Within SevenNet-l3i5 (machine-learned potential), LuY₃C₃ [Cc, no. 9] is found to have a bulk modulus B of 104 GPa.

Within BEEF-vdW, TlBiSeTe [P-6m2, no. 187] is found to have a bulk modulus B of 29 GPa.

Measurements on CoSi2 (Fm-3m) find a bulk modulus of 158 GPa (298 K, 660 A film on Si(100), from fitted C11 and C12, Brillouin scattering). Within PBEsol, CoSi2 [C2/m] (on the lattice of CoGe2) is found to have a bulk modulus B of 88 GPa.

Within MACE-MPA-0 (machine-learned potential), AlLa₂Si₂ [Immm, no. 71] is found to have a bulk modulus B of 67 GPa.

SrTe₃ [P-42₁m, no. 113] was studied in GAM, where its bulk modulus B equals 18 GPa.

Within r2SCAN, NiAlO₃ [R3c, no. 161] (on the lattice of TiNiO3) is found to have a bulk modulus B of 120 GPa.

magnesium metaphosphate [P-31m, no. 162] (on the lattice of MgAs2O6) was studied in vdW-DF2, where its bulk modulus B equals 68 GPa.

Within r2SCAN, Mg3ZnSTe3 [R3m] is found to have a bulk modulus B of 45 GPa.

Within MACE-MPA-0 (machine-learned potential), Al₄GaP₂As₃ [I-4m2, no. 119] is found to have a bulk modulus B of 86 GPa.

InHfSc₂ [P4/mmm, no. 123] was studied in HSE12s, where its bulk modulus B equals 78 GPa.

Within EAM (force field), PdAuPt₄Co₂ [P4mm, no. 99] is found to have a bulk modulus B of 230 GPa.

Within HSE06, Mo₅Hf [Cmmm, no. 65] is found to have a bulk modulus B of 245 GPa.

Within HSE06, AsGaCl6 [R-3] is found to have a bulk modulus B of 31 GPa.

HfZr2PdNi3As4 [Pm] was studied in SevenNet-l3i5 (machine-learned potential), where its bulk modulus B equals 130 GPa.

AuInO2 [R-3m] was studied in MACE-MPA-0 (machine-learned potential), where its bulk modulus B equals 108 GPa.

Zn₂Hg₄Se₅Te [P3m1, no. 156] was studied in PET-MAD-S 1.6 (machine-learned potential), where its bulk modulus B equals 48 GPa.

Within r2SCAN+rVV10, HfZrS2Se2 [Cm] is found to have a bulk modulus B of 36 GPa.

Within r2SCAN, ordered Ba₀.₅Sr₀.₅Cd [R3m, no. 160] is found to have a bulk modulus B of 15 GPa.

Within PET-OMat-S (machine-learned potential), Pd₆Si [P4/mmm, no. 123] (on the lattice of Au6Si) is found to have a bulk modulus B of 62 GPa.

Within PET-OMat-S (machine-learned potential), Pr₅P₄S [Immm, no. 71] is found to have a bulk modulus B of 77 GPa.

Within PBEsol, Au₂UBa₂S₅ [C2/m, no. 12] is found to have a bulk modulus B of 56 GPa.

Ni2AuAgIn2 [Amm2] was studied in MACE-MPA-0 (machine-learned potential), where its bulk modulus B equals 84 GPa.

Hf₃MoSc₃N₈ [R-3m, no. 166] was studied in MACE-MPA-0 (machine-learned potential), where its bulk modulus B equals 210 GPa.

Ti₂ScB₆ [P6/mmm, no. 191] (on the lattice of ScV2B6) was studied in HSE06, where its bulk modulus B equals 318 GPa.